First-principles data

Compound & Symmetry & Case & Functional & Remark & Result & measured \\
\hline
magnesium scandium selenide spinel & - & Sc self-interstitial (Sc$_\text{i}$) & HSE06 hybrid DFT & further charges may be stable & transition level above valence band (+3/+2) 1.41 eV; transition level below conduction band (+3/+2) 0.62 eV; transition level above valence band (+2/+1) 1.97 eV; transition level below conduction band (+2/+1) 0.07 eV & - \\
wolframite-type GaTaO4 & P2/c & O vacancy, site 4g at 0.23 0.11 0.92, in the growth that favours it most & r2SCAN with HSE06 band edges & - & formation energy with Fermi level at valence band top (charge +2) -4.80 eV; formation energy with Fermi level at valence band top (charge +1) -1.07 eV; formation energy with Fermi level at valence band top (charge 0) 2.43 eV; formation energy with Fermi level at valence band top (charge -1) 7.16 eV; formation energy with Fermi level at valence band top (charge -2) 12.00 eV & - \\
tetragonal BiAl2S4 (bismuth aluminum sulfide) & P4/nnc & oxygen replacing sulfur, in the growth regime where the defect forms most readily & r2SCAN with HSE06 band edges & further charges may be stable & formation energy with Fermi level in mid gap 1.12 eV & - \\
triclinic Sr$_5$Mo$_2$N$_7$ & P$\bar{1}$, No. 2 & - & r2SCAN meta-GGA & - & nearest neighbours (Mo–N) 1.82 Å; nearest neighbours (Sr–N) 2.55 Å & - \\
In$_x$Ga$_{1-x}$Se (x = 0.104) & P$\bar{6}$m2, No. 187 & random solid solution & HSE06 hybrid DFT & - & gaps to the conduction edge at other points (L) 1.98 eV & - \\
rock salt silver chloride(3 1 1) & Fm$\bar{3}$m, No. 225 & a half-occupied layer of Cl termination above Ag, from the bulk band edges & r2SCAN meta-GGA & - & ionization energy 5.99 eV & AgCl (Fm-3m): ionisation energy 6 eV (photoemission threshold) \\
monoclinic LaBi$_3$Mn$_4$O$_{12}$(1 0 0) & Pm, No. 6 & 2 O termination above O, LaBiMn$_2$, O, 2 O, 2 O and O & r2SCAN meta-GGA & - & work function 4.33 eV & - \\
Mg2InGa2 & P4/mbm & (100) surface, ending in In over Ga and, on the other side, ending in Ga over Mg & r2SCAN meta-GGA & - & mean surface energy 0.62 J/m²; mean tensile surface stress averaged over directions 0.8 N/m & - \\
cuprite cuprous oxide & - & pair made of Zn incorporated on the Cu sublattice and the O vacancy (Zn$_\text{Cu}$–V$_\text{O}$) & HSE06 hybrid DFT & shallow levels aren't counted & highest stable charge 1 e; lowest stable charge -1 e & - \\
cubic RbPaS$_3$ & Pm$\bar{3}$m, No. 221 & Cl incorporated on the S sublattice (Cl$_\text{S}$) & r2SCAN+rVV10 with HSE06 band edges & - & transition level above valence band (+1/0) 1.59 eV; transition level below conduction band (+1/0) 0.53 eV & - \\
triclinic C$_{16}$H$_{10}$CdN$_6$S$_2$ & P$\bar{1}$, No. 2 & - & r2SCAN+rVV10 & - & exfoliation energy 20.6 meV/Å²; exfoliation energy 40 meV/atom; layer ionisation energy 5.71 eV; layer electron affinity 3.76 eV & - \\
tetragonal Rb$_2$Cu$_2$TiS$_4$ & P4$_2$/mcm, No. 132 & S self-interstitial (S$_\text{i}$), at the allowed chemical potentials that minimize its formation energy & r2SCAN with HSE06 band edges & - & formation energy with Fermi level at valence band top (charge -1) 3.75 eV; formation energy with Fermi level at valence band top (charge -2) 6.61 eV & - \\
hexagonal HfRuP(0001) & P$\bar{6}$2m, No. 189 & Hf$_3$P termination above Ru$_3$P$_2$ & r2SCAN meta-GGA & - & work function 4.33 eV & - \\
rhombohedral Cr$_5$Al$_2$C$_3$(0001) & R$\bar{3}$m, No. 166 & Al termination above Cr and C & r2SCAN meta-GGA & - & work function 4.33 eV & - \\
cubic Zn$_4$P$_6$N$_{12}$S & I$\bar{4}$3m, No. 217 & antisite S on the Zn sublattice (S$_\text{Zn}$), chemical potentials set by the host's decomposition products & r2SCAN with HSE06 band edges & - & formation energy with Fermi level at valence band top (charge +3) 2.57 eV; formation energy with Fermi level at valence band top (charge +2) 2.68 eV; formation energy with Fermi level at valence band top (charge +1) 3.55 eV; formation energy with Fermi level at valence band top (charge 0) 5.20 eV; formation energy with Fermi level at valence band top (charge -1) 7.54 eV; formation energy with Fermi level at valence band top (charge -2) 10.45 eV & - \\
tetragonal ordered PbZr$_{0.25}$Ti$_{0.75}$O$_3$ & I4mm, No. 107 & - & r2SCAN with HSE06 band edges & only lower bounds & p type limit above valence band 0.60 eV; n type limit below conduction band 0.97 eV & - \\
rhombohedral ordered Mg$_{0.5}$Cd$_{0.5}$O & R$\bar{3}$m, No. 166 & Cd vacancy (V$_\text{Cd}$), at the allowed chemical potentials that minimize its formation energy & r2SCAN with HSE06 band edges & - & formation energy with Fermi level in mid gap 2.15 eV & - \\
CaAl$_{3.6}$Ga$_{0.4}$O$_7$ & C2/c, No. 15 & random solid solution & HSE06 hybrid DFT & - & calculated band gap with spin-orbit coupling 5.65 eV; calculated gap bowing 0.41 eV & - \\
orthorhombic indium(III) telluride(0 1 0) & Imm2, No. 44 & a half-occupied layer of Te termination above Te and In & r2SCAN+rVV10 & - & outer atoms move out from slab middle (Te) -0.23 Å & - \\
C40 chromium disilicide & - & N incorporated on the Si sublattice (N$_\text{Si}$), at the allowed chemical potentials that minimize its formation energy & r2SCAN with HSE06 band edges & further charges may be stable & formation energy with Fermi level in mid gap 4.50 eV & - \\
monoclinic LuY$_3$O$_6$ & C2, No. 5 & - & r2SCAN with HSE06 band edges & only lower bounds & p type limit above valence band 0.63 eV; n type limit below conduction band -0.03 eV & - \\
h-boron nitride & P6$_3$/mmc, No. 194 & pair made of antisite B on the N sublattice and C incorporated on the N sublattice (B$_\text{N}$–C$_\text{N}$) & HSE06 hybrid DFT & B_N–C_N(+3) may not be converged; B_N(+1) may not be converged & binding energy (positive if they attract) (Fermi level at the valence band's top) 2.06 eV & - \\
SrRuO3 & P21/m & (100) surface, ending in O over Sr & r2SCAN meta-GGA & - & moment within spheres of topmost atoms (O) 0.14 μB; moment within spheres of topmost atoms (Ru) 1.03 μB & - \\
La5Si3O13 & P63/m & (10-10) surface, ending in 2 O over SiO & r2SCAN meta-GGA & - & tensile surface stress averaged over directions 0.8 N/m & - \\
BaMo$_x$Nb$_{1-x}$O$_3$ (x = 0.75) & P4/mmm, No. 123 & random solid solution & r2SCAN+U & - & mixing energy -57.2 meV/atom; interaction parameter -1.525 eV per shared site; density 6.75 g/cm³; volume above Vegard's law 1.3 % & - \\
Ba6SbTe2Br3 & C2/m & - & r2SCAN+rVV10 & - & volume 39.6 Å³ per atom & - \\
rhombohedral scandium carbodiimide & R$\bar{3}$c, No. 167 & Mg incorporated on the Sc sublattice (Mg$_\text{Sc}$), chemical potentials set by the host's decomposition products & r2SCAN with HSE06 band edges & further charges may be stable & formation energy with Fermi level at valence band top (charge 0) 2.17 eV; formation energy with Fermi level at valence band top (charge -1) 3.18 eV & - \\
Ca9CdO10 & C2/m & interstitial O & r2SCAN with HSE06 band edges & - & zero phonon line (hole capture at charge -2) 3.11 eV; relaxation energy (hole capture at charge -2) 1.36 eV; emission peak if radiative (hole capture at charge -2) 1.75 eV; emission width at 300 K (hole capture at charge -2) 0.68 eV & - \\
CuW$_x$Mo$_{1-x}$O$_4$ (x = 0.625) & P$\bar{1}$, No. 2 & random solid solution & r2SCAN meta-GGA & - & mean sizes of spin moments in atomic spheres (Cu) 0.67 μB; mean sizes of spin moments in atomic spheres (O) 0.05 μB & - \\
tetragonal VMnAs(1 1 0) & P4/nmm, No. 129 & V termination above MnAs & r2SCAN meta-GGA & - & work function 3.99 eV & - \\
monoclinic ZnInVF$_6$(0 0 1) & C2, No. 5 & a half-occupied layer of In termination above 3 F, from the bulk band edges & HSE06 hybrid DFT & - & ionization energy 6.46 eV & - \\
rhombohedral MgZrN$_2$ & R$\bar{3}$m, No. 166 & Al incorporated on the Zr sublattice (Al$_\text{Zr}$) & r2SCAN with HSE06 band edges & - & transition level above valence band (0/-1) 0.01 eV; transition level below conduction band (0/-1) 2.04 eV & - \\